DFT results

crystal & space group & theory & remark & result \\
\hline
Ga2Ge2O7 & C2/m & r²SCAN & - & percent change of axes for 1 percent of volume (a) 0.13; percent change of axes for 1 percent of volume (b) 0.51; percent change of axes for 1 percent of volume (c) 0.34 \\
AgTaO(SeO3)2 & Cmcm & r2SCAN+rVV10 & - & percent change of axes for 1 percent of volume (a) 0.45; percent change of axes for 1 percent of volume (b) 0.44; percent change of axes for 1 percent of volume (c) 0.12 \\
MgTiIn2 & P4/mmm & r²SCAN & - & percent change of axes for 1 percent of volume (a) 0.35; percent change of axes for 1 percent of volume (c) 0.30 \\
LaPd5 & P6/mmm & r²SCAN & - & percent change of axes for 1 percent of volume (a) 0.35; percent change of axes for 1 percent of volume (c) 0.30 \\
icosahedral boron arsenide (B6As) & - & r²SCAN & - & percent change of axes for 1 percent of volume (a) 0.30; percent change of axes for 1 percent of volume (c) 0.39 \\
hexagonal Laves phase ScRu2 & - & r²SCAN & - & percent change of axes for 1 percent of volume (a) 0.30; percent change of axes for 1 percent of volume (c) 0.41 \\
VO2 & P4/ncc & r2SCAN+U & - & percent change of axes for 1 percent of volume (a) 0.45; percent change of axes for 1 percent of volume (c) 0.11 \\
Bi3FeO6 & Cmc2_1 & r2SCAN+U & - & percent change of axes for 1 percent of volume (a) 0.39; percent change of axes for 1 percent of volume (b) 0.65; percent change of axes for 1 percent of volume (c) -0.04 \\
MnP-type RhAs & - & r²SCAN & - & percent change of axes for 1 percent of volume (a) 0.28; percent change of axes for 1 percent of volume (b) 0.32; percent change of axes for 1 percent of volume (c) 0.39 \\
V2O3 & Iba2 & r2SCAN+U & - & percent change of axes for 1 percent of volume (a) 0.33; percent change of axes for 1 percent of volume (b) 0.32; percent change of axes for 1 percent of volume (c) 0.35 \\
ordered Mg0.5Zn0.5Se & P-4m2 & r2SCAN+rVV10 & - & percent change of axes for 1 percent of volume (a) 0.35; percent change of axes for 1 percent of volume (c) 0.30 \\
CaMg2Sb2 & P-3m1 & r2SCAN+rVV10 & - & percent change of axes for 1 percent of volume (a) 0.30; percent change of axes for 1 percent of volume (c) 0.40 \\
beta-InSe & - & r2SCAN+rVV10 & - & percent change of axes for 1 percent of volume (a) 0.20; percent change of axes for 1 percent of volume (c) 0.60 \\
ε-Fe2N & P-31m & r²SCAN & In frozen waves, with the same functional and other k-points, the mode nearest to the one at 231 cm⁻¹ lies at 216, so that frequency is doubtful; In frozen waves, with the same functional and other k-points, the mode nearest to the one at 572 cm⁻¹ lies at 600, so that frequency is doubtful & percent change of axes for 1 percent of volume (a) 0.33; percent change of axes for 1 percent of volume (c) 0.34 \\
YGaSi & Imma & r²SCAN & - & percent change of axes for 1 percent of volume (a) 0.47; percent change of axes for 1 percent of volume (b) 0.33; percent change of axes for 1 percent of volume (c) 0.20 \\
ordered Ga1.5Al0.5O3 & R-3 & r²SCAN & - & percent change of axes for 1 percent of volume (a) 0.31; percent change of axes for 1 percent of volume (c) 0.39 \\
Sm2BiO2 & I4/mmm & r²SCAN & - & percent change of axes for 1 percent of volume (a) 0.27; percent change of axes for 1 percent of volume (c) 0.45 \\
SrIrO4 & C2/c & r²SCAN & - & percent change of axes for 1 percent of volume (a) 0.46; percent change of axes for 1 percent of volume (b) 0.03; percent change of axes for 1 percent of volume (c) 0.49 \\
SrSi6 & Cmcm & r²SCAN & - & percent change of axes for 1 percent of volume (a) 0.27; percent change of axes for 1 percent of volume (b) 0.28; percent change of axes for 1 percent of volume (c) 0.45 \\
MnCr2O8 & P-3 & r2SCAN+U+rVV10 & - & percent change of axes for 1 percent of volume (a) 0.25; percent change of axes for 1 percent of volume (c) 0.50 \\
hexagonal WO3 & P6/mmm & r²SCAN & - & percent change of axes for 1 percent of volume (a) 0.36; percent change of axes for 1 percent of volume (c) 0.28 \\
La4CuO7 & C2/m & r²SCAN & - & percent change of axes for 1 percent of volume (a) 0.19; percent change of axes for 1 percent of volume (b) 0.24; percent change of axes for 1 percent of volume (c) 0.49 \\
Nd3MnGaS7 & P6_3 & r²SCAN & - & percent change of axes for 1 percent of volume (a) 0.25; percent change of axes for 1 percent of volume (c) 0.50 \\
Sr2Nb5O9 & P4/mmm & r²SCAN & - & percent change of axes for 1 percent of volume (a) 0.30; percent change of axes for 1 percent of volume (c) 0.41 \\